DFT results

A neutral Ga-site vacancy (site 2 of 3) in ordered Ga0.5Al0.5As (space group Cm) (36-atom cell, chemical potentials of the pure elements) was studied in GGA-PBEsol (remark: doubtful), where its defect formation energy equals 3.37 eV. Within GGA-PBE, a neutral Ti-site vacancy (site 2 of 2) in SnTi2Sr2BaO9 (space group P3m1) (30-atom cell, chemical potentials of the pure elements) is found to have a defect formation energy of 14.43 eV. A neutral O-site vacancy (site 3 of 6) in Zn2MgO3 (space group P3m1) (36-atom cell, chemical potentials of the pure elements) was studied in MACE-MPA-0 (machine-learned potential), where its defect formation energy equals 4.78 eV. Within DFT-LDA, a neutral Si-site vacancy (site 2 of 3) in Si5C3Ge2 (space group C2) (30-atom cell, chemical potentials of the pure elements) (remark: doubtful: it includes the strain energy of another functional's geometry) is found to have a defect formation energy of 4.05 eV. Within PBEsol+D3(BJ), a neutral F vacancy in Cs2LiGaF6 (space group P-3m1) (30-atom cell, from the pure elements) (remark: doubtful: it includes the strain energy of another functional's geometry) is found to have a defect formation energy of 5.66 eV. A neutral Y vacancy in YCoGa5 (space group P4/mmm) (28-atom cell, from the pure elements) was studied in GGA-PBE, where its defect formation energy equals 2.79 eV. Within GGA-PBEsol, a neutral Cu-on-Ga antisite defect in AlGaCu (space group F-43m) (24-atom cell, chemical potentials of the pure elements) is found to have a defect formation energy of 0.54 eV. A neutral Ce-site vacancy in Mn2CeGe2 (space group I4/mmm) (25-atom cell, chemical potentials of the pure elements) was studied in PET-OMat-S (machine-learned potential), where its defect formation energy equals 3.59 eV. Within rSCAN, a neutral N interstitial in 2H-NbS2 (space group P63/mmc) (24-atom cell, Nb-rich) (remark: doubtful: it includes the strain energy of another functional's geometry) is found to have a defect formation energy of 1.46 eV. A neutral La-site vacancy in cubic lanthanum dihydride (hydrogen-rich, 48 atoms/cell) was studied in r²SCAN+D3(BJ) (remark: doubtful: it includes the strain energy of another functional's geometry), where its defect formation energy equals 1.36 eV. A neutral Ge-on-Si antisite defect (site 1 of 5) in ordered Si0.5Ge0.5 (space group P1) (germanium-rich, 30 atoms/cell) was studied in GGA-PBEsol, where its defect formation energy equals 0.07 eV. Within GGA-PBE, a neutral H interstitial in tetragonal SrC2 (space group I4/mmm) (24-atom cell, C-rich) is found to have a defect formation energy of 0.64 eV. Within rev-vdW-DF2, a neutral native H interstitial in PdLi2H4 (space group I4/mmm) (28-atom cell, chemical potentials of the pure elements) (remark: doubtful: it includes the strain energy of another functional's geometry) is found to have a defect formation energy of 1.20 eV. Within GGA-PBEsol, a neutral O-site vacancy (site 3 of 3) in Si2GeO6 (space group C2) (54-atom cell, chemical potentials of the pure elements) (remark: doubtful: it includes the strain energy of another functional's geometry) is found to have a defect formation energy of 5.31 eV. Within GGA-PBEsol, neutral C at an interstitial site in EuGe2-type calcium disilicide (space group P-3m1) (calcium-rich, 27 atoms/cell) is found to have a defect formation energy of 1.91 eV. A neutral Ni-site vacancy in Al2Ni (space group P-3m1) (nickel-rich, 27 atoms/cell) was studied in r²SCAN+rVV10 (remark: doubtful: it includes the strain energy of another functional's geometry), where its defect formation energy equals 1.75 eV. Within r²SCAN, a neutral Zn-site vacancy (site 1 of 2) in InZn2AgSe4 (space group P1) (32-atom cell, chemical potentials of the pure elements) (remark: doubtful: it includes the strain energy of another functional's geometry) is found to have a defect formation energy of 2.81 eV. A neutral As vacancy (next to 3 As, 2 Ta and 3 W) in TaWAs4 (space group Cm) (36-atom cell, from the pure elements) was studied in MACE-MPA-0 (machine-learned potential), where its defect formation energy equals 2.09 eV. Within GGA-PBE, a neutral Ta-site vacancy in TaHfTe4 (space group P-3m1) (24-atom cell, chemical potentials of the pure elements) (remark: doubtful: it includes the strain energy of another functional's geometry) is found to have a defect formation energy of 1.47 eV. A neutral As-on-P antisite defect in Ga2In2As3P (space group Fmm2) (biaxially strained by -1% in the (010) plane (tetragonal {100}), cell of 32 atoms, relative to the elemental phases) was studied in GGA-PBEsol, where its defect formation energy equals 0.12 eV. A neutral O vacancy (next to 2 Ge) in Cs2TiGe3O9 (space group P63/m) (30-atom cell, from the pure elements) was studied in MACE-MPA-0 (machine-learned potential), where its defect formation energy equals 4.38 eV. Within PET-OMAD-S (machine-learned potential), a neutral S-site vacancy (site 1 of 4) in ordered Ta0.25Nb0.75S2 (space group P2/m) (24-atom cell, chemical potentials of the pure elements) (remark: doubtful: it includes the strain energy of another functional's geometry) is found to have a defect formation energy of 2.48 eV. Within SevenNet-0+D3(BJ) (machine-learned potential), a neutral Se vacancy (site 1 of 4) in MgZn4SSe4 (space group R3m) (30-atom cell, from the pure elements) is found to have a defect formation energy of 3.92 eV. A neutral C-site vacancy (next to 3 C and 1 Ge) in GeC7 (space group P-43m) (germanium-rich, 32 atoms/cell) was studied in RPBE (remark: doubtful: it includes the strain energy of another functional's geometry), where its defect formation energy equals -0.23 eV.